Within r2SCAN shifted to the HSE06 gap with spin–orbit coupling, antiperovskite BiMg3N is found to have a long-wavelength limit of the optical refractive index n∞ of 3.47, an ion-clamped dielectric constant of 12.0, an index of refraction n for 589 nm light of 3.94, a direct absorption onset at α = 1 μm⁻¹ of 1.09 eV, a theoretical absorption threshold measured from the band-gap energy of 0.24 eV and a direct absorption onset at α = 10 μm⁻¹ of 1.87 eV.
monoclinic Ca2Cl8GePb [P2/m, No. 10] was studied in r2SCAN+rVV10 shifted to the HSE06 gap, where its long-wavelength limit of the optical refractive index n∞ equals 1.90, its ion-clamped dielectric constant equals 3.63, its index of refraction n for 589 nm light equals 1.96, its Δn(λ → ∞) equals 0.047, its birefringence Δn at 589 nm equals 0.050 and its Abbe no. equals 23.
Within r2SCAN shifted to the HSE06 gap, monoclinic O9P2Se2 [Cc, No. 9] is found to have a long-wavelength limit of the optical refractive index n∞ of 1.98, an ion-clamped dielectric constant of 3.91, an index of refraction n for 589 nm light of 2.03, a Δn(λ → ∞) of 0.125, a birefringence Δn at 589 nm of 0.140 and an Abbe no. of 29.
tetragonal F8Li2YZr [I-4, No. 82] was studied in r2SCAN shifted to the HSE06 gap, where its long-wavelength limit of the optical refractive index n∞ equals 1.52, its ion-clamped dielectric constant equals 2.32, its index of refraction n for 589 nm light equals 1.53, its Δn(λ → ∞) equals 0.007, its birefringence Δn at 589 nm equals 0.006 and its direct absorption onset at α = 1 μm⁻¹ equals 2.80 eV.
Zn2Si2As3P [C2] was studied in r2SCAN shifted to the HSE06 gap, where its long-wavelength limit of the optical refractive index n∞ equals 3.17, its ion-clamped dielectric constant equals 10.0, its index of refraction n for 589 nm light equals 3.60, its Δn(λ → ∞) equals 0.020, its birefringence Δn at 589 nm equals 0.062 and its direct absorption onset at α = 1 μm⁻¹ equals 2.53 eV.
Within r2SCAN shifted to the HSE06 gap, BaCoN [Pnma] is found to have a long-wavelength limit of the optical refractive index n∞ of 3.10, an ion-clamped dielectric constant of 9.59, an index of refraction n for 589 nm light of 3.43, a Δn(λ → ∞) of 0.555, a birefringence Δn at 589 nm of 0.248 and a direct absorption onset at α = 1 μm⁻¹ of 0.99 eV.
cubic F6NaU [Fm-3m, No. 225] was studied in r2SCAN+U shifted to the HSE06 gap, where its long-wavelength limit of the optical refractive index n∞ equals 1.41, its ion-clamped dielectric constant equals 1.98, its index of refraction n for 589 nm light equals 1.42, its Abbe no. equals 52, its direct absorption onset at α = 1 μm⁻¹ equals 6.74 eV and its theoretical absorption threshold measured from the band-gap energy equals 2.38 eV.
Within r2SCAN shifted to the HSE06 gap, MgB2S4O16 [C2/c] is found to have a long-wavelength limit of the optical refractive index n∞ of 1.57, an ion-clamped dielectric constant of 2.47, an index of refraction n for 589 nm light of 1.58, a Δn(λ → ∞) of 0.021, a birefringence Δn at 589 nm of 0.022 and an Abbe no. of 90.